Simulation summary

| Formula | Symmetry | Functional | Remark | E_f [eV atom⁻¹] |
|---|---|---|---|---|
| Ca2RhSi | Amm2, #38 | RPA@r2SCAN | - | -0.50 |
| SrScS2Cl | C2/m | r²SCAN | - | -2.29 |
| Ag2B2TeS2Se | C2, #5 | PET-OMat-S (machine-learned potential) | - | -0.10 |
| Zr3Ti3Zn2Si | P-62m, #189 | mBEEF | doubtful: it relaxed to a cell whose proportions differ from the given one's by over 8% | -0.34 |
| Ta2HfB6 | P6/mmm, #191 | WC | - | -0.82 |
| A15 Zr3Au | Pm-3n, #223 | PBEsol | - | -0.40 |
| ordered Ga0.2Al0.8N | I-4, #82 | PET-MAD-S 1.6 (machine-learned potential) | - | -1.45 |
| SrCuGe2 | R-3m, #166 | LDA | doubtful: it includes the strain energy of another functional's geometry | -0.39 |